Calculated properties

In$_{3}$GaSb$_{2}$ (No. 164)
functional: GGA-PBEsol
density of states within about 0.4 eV of the Fermi level: 0.372 states/eV per atom
highest zone-centre vibration of the computed cell: 122.6 cm⁻¹
energy of mixing from In2Sb and Ga2Sb in the P63/mmc structure: 15.10 meV/atom

ZrTi$_{4}$NbN$_{6}$ (No. 156)
functional: HSE
density of states within about 0.4 eV of the Fermi level: 0.329 states/eV per atom

Y$_{6}$Zn$_{2}$AlIn$_{3}$ (No. 107)
functional: GGA-PBEsol
density of states within about 0.4 eV of the Fermi level: 0.619 states/eV per atom

Sn$_{5}$Ge$_{4}$Si (No. 82)
functional: r²SCAN+SOC
density of states within about 0.4 eV of the Fermi level: 0.028 states/eV per atom
energy of mixing from Ge9Si and Sn9Si in the I-4 structure: 33.06 meV/atom